Computed values

We ran r²SCAN+rVV10 on BaCaCl₆Rb₂ [P2₁/c, No. 14] and found that its effective mass of electrons at an angle of 10° to the crystallographic c axis is 0.45 m_0 and its effective mass of electrons in the plane perpendicular to that direction is 0.43 m_0.

When CsO₆PuW [Imma, No. 74] is calculated with r2SCAN, the effective mass of electrons along the crystallographic b axis is 12 m_0, the electron effective mass me* along the c direction is 27 m_0 and the a-axis electron effective mass is 47 m_0.

We ran r2SCAN on Lu2O2Se [P63/mmc] and found that its conduction-band effective mass parallel to the ab plane is 0.45 m_0 and its electron effective mass me* along the c direction is 0.47 m_0.

When As₂O₈Tl₂Zr [P3̄, No. 147] is calculated with r2SCAN, the conduction-band effective mass parallel to the ab plane is 0.67 m_0 and the electron effective mass me* along the c direction is 0.98 m_0.

When Ba₄OSSe₂ [Imma, No. 74] is calculated with r²SCAN+rVV10, the effective mass of electrons along the crystallographic b axis is 0.35 m_0, the a-axis electron effective mass is 0.35 m_0 and the electron effective mass me* along the c direction is 1.3 m_0.

When C₂₀H₁₅NS [P2₁, No. 4] is calculated with r²SCAN+rVV10, the electron effective mass at 8° from the normal to the bc plane is 4.5 m_0, the effective mass of electrons along the crystallographic b axis is 7.2 m_0 and the effective mass of electrons at an angle of 8° to the crystallographic c axis is 9.0 m_0.

When AsBa₃O₆ [Cmc2₁, No. 36] is calculated with r2SCAN, the electron effective mass me* along the c direction is 0.36 m_0.

We ran r²SCAN+U on ClMnO₆Se₂Sm [P1̄, No. 2] and found that its electron effective mass at 8° from the a axis is 2.1 m_0, its effective mass of electrons at an angle of 16° to [11̄1̄] is 4.4 m_0 and its effective mass of electrons at an angle of 18° to [011̄] is 11 m_0.